Simulation summary

According to HISS, a (0 1 0)-oriented GeSi2O6 surface in C2/c, No. 15 (11.1 Å thick) has a computed lowest direct band-gap energy E_dir of 5.169 eV.
According to vdW-DF2, WSTe in F-43m has a density of states within about 0.4 eV of the Fermi energy of 0.676 states/eV per atom.
According to PBEsol, Cu3Al2GaTe6 in P31m, No. 157 has a formation energy per atom of -0.2 eV atom⁻¹.
At the r2SCAN+rVV10 level, a (1 1 0)-oriented MnRhNiGa surface in F-43m, No. 216 (8.3 Å thick) (remark: doubtful: it includes the strain energy of another functional's geometry) shows a surface energy per unit area of 2.1 J m⁻².